compound; system; functional; remark; result
N interstitial at the coincidence-lattice interface between Al₃Sc(111) and Ti(0001); one solute atom per 0.87 nm², with Ti strained -1.6% and -1.6% to fit a 1:4 surface-cell match at 0° rotation; RPBE; "the same calculation in r2SCAN missed its lab check; an idealized interface, with no sites tried inside the Ti; a lower, rearranged form isn't counted; the conductor would break within itself first"; Rice-Wang ΔW_sep per solute, solute retained on the cleaved Al₃Sc surface (< 0 embrittling) 0.80 eV
interstitial nitrogen at the (310)[001] Σ5 symmetric tilt grain boundary of L1₂ Al₃Sc; A = 1.06 nm² per solute; r2SCAN; not checked against measurements; "change in ideal work of separation per segregant atom, Rice-Wang thermodynamic model, segregant remaining at its as-fractured site (negative if embrittling) 0.18 eV; Δ(2γ_int), solute left at its as-cleaved site 0.03 J/m2; free surface segregation energy of an interstitial solute relative to bulk Al₃Sc, solute left in place on cleaving (< 0 when bound) -1.00 eV"
Re at the Σ7 (321)[-111] symmetric tilt grain boundary in bcc Mo; one solute atom per 0.93 nm²; RPBE; only its sign in r2SCAN was checked against measurements; change in ideal work of separation per segregant atom, Rice-Wang thermodynamic model, segregant remaining at its as-fractured site (negative if embrittling) 0.35 eV
B impurity at the Σ9 (221)[11̄0] symmetric tilt grain boundary in face-centered cubic Rh; A = 0.87 nm² per solute; RPBE; only its sign in r2SCAN was checked against measurements; Rice-Wang strengthening energy per solute atom (positive = strengthening, negative = embrittling), solute in its most stable site on either fracture surface 0.48 eV
sigma-5 (310)[001] symmetric tilt grain boundary in fcc Ir with P impurity; A = 0.94 nm² per solute; r2SCAN; only its sign was checked against measurements; "Rice-Wang strengthening energy per solute atom (positive = strengthening, negative = embrittling), solute in its most stable site on either fracture surface -1.96 eV; change in work of separation per unit area (solute at its most stable site on either fracture surface) -0.34 J/m2"
S substituting for W at the coincidence interface of tetragonal WSi₂(110) with Ti-terminated TiN(111); 1 solute per 0.71 nm², 4:9 surface unit cell match, twist angle 0.2°, TiN strain 1.2% and 0.4%; PBEsol; "the same calculation in r2SCAN missed its lab check; an idealized interface, with no sites tried inside the TiN; the conductor would break within itself first"; Rice-Wang ΔW_sep per solute, solute retained on the cleaved WSi₂ surface (< 0 embrittling) -2.94 eV
C at the Σ13 (431)[-111] symmetric tilt grain boundary in fcc Cu; one solute atom per 0.98 nm²; RPBE; only its sign in r2SCAN was checked against measurements; change in ideal work of separation per segregant atom, Rice-Wang thermodynamic model, segregant remaining at its as-fractured site (negative if embrittling) 0.26 eV
Pd at the coincidence interface of Cu(111) with bcc Ta(110); one solute atom per 0.78 nm², matched at 14:10 surface cells, rotated by 10.2°, Ta strained by 3.1% and -2.7%; PBEsol; "the same calculation in r2SCAN missed its lab check; an idealized interface, with no sites tried inside the Ta; the conductor would break within itself first"; change in ideal work of separation per segregant atom, Rice-Wang thermodynamic model, segregant on the Ta fracture surface (negative if embrittling) -0.17 eV